SnPbSeTe (P4/nmm) (+1.5% biaxial strain in the (001) plane) was studied in rev-vdW-DF2, where its mean in-plane stress, positive in tension equals 1.756 GPa.